DD-r²SCANH predicts that C4H9PO4Se (Pc) (at 2 GPa) has a theoretical minimum vertical band gap of 6.549 eV.

GW (G0W0 from r²SCAN) gives Bi3SbSe2Te4 (Pm) (+2% biaxial strain in the (010) plane) a theoretical minimum vertical band gap of 0.709 eV.

r²SCAN+rVV10 predicts that HfZrSe4 (P2/m) has a theoretical minimum vertical band gap of 0.867 eV.

DFT (r2SCAN) predicts that monoclinic CsHgAlP2 (C2/m, No. 12) has a theoretical minimum vertical band gap of 0.962 eV.